HISS predicts that the Cu1 Mg3 Sr1 (001) surface [P21/m, #11] (film thickness 13.7 Å) has an electronic DOS in a window of about ±0.2 eV centered on the Fermi energy of 0.555 states/eV per atom.
DFT (PBEsol) predicts that Au3 Sb2 [P-3m1, #164] has an electronic DOS in a window of about ±0.2 eV centered on the Fermi energy of 0.408 states/eV per atom.